{"formula": "TiNb11", "sg": "Cmmm", "case": "-2% uniaxial strain along [100]", "xc": "HSE06", "calculated VBM–CBM gap [eV]": 0.00}
{"formula": "Pd2AlSn", "sg": "P21/c, no. 14", "xc": "PBEsol", "calculated VBM–CBM gap [eV]": 0.00}